First-principles data

1. Pt in Fm-3m, H_i center, P_H2 = 1 bar, solid solution only, compounds not considered: DFT (r2SCAN) (remark: run without spin, though r2SCAN would give the crystal moments) log10 of the solubility in H atoms per host atom (100 °C) -9.9, log10 of the solubility in H atoms per host atom (400 °C) -6.6, log10 of the solubility in H atoms per host atom (800 °C) -5.0
2. Ni2Al3 in P-3m1, H_i center, P_H2 = 1 bar, solid solution only, compounds not considered: RPBE on rescaled r2SCAN geometries (remark: not checked against measurements) log10 of the solubility in H atoms per host atom (100 °C) -10.4, log10 of the solubility in H atoms per host atom (400 °C) -7.2, log10 of the solubility in H atoms per host atom (800 °C) -5.7
3. TaB2 in P6/mmm, H_i center, P_H2 = 1 bar, solid solution only, compounds not considered: RPBE on rescaled r2SCAN geometries (remark: not checked against measurements; the real crystal is probably full of vacancies, unlike this ideal one) log10 of the solubility in H atoms per host atom (100 °C) -40.2, log10 of the solubility in H atoms per host atom (400 °C) -23.9, log10 of the solubility in H atoms per host atom (800 °C) -16.3
4. Ru in P63/mmc, interstitial H, under 1 bar of H2, if no compound forms: PBEsol on rescaled r2SCAN geometries log10 of the solubility in H atoms per host atom (100 °C) -4.8, log10 of the solubility in H atoms per host atom (400 °C) -4.2, log10 of the solubility in H atoms per host atom (800 °C) -3.9